PBE-D3 predicts that C2H4 adsorbed at the Ca site of MgO(001) under −2% strain has a distance from the adsorption site of 3.02 Å and a shift of the vacuum level of -0.32 eV.